First-principles data

1. Sc₆InN₇ (space group C2/m): MACE-MPA-0 (machine-learned potential) GH 144.4 GPa, E_VRH 344.4 GPa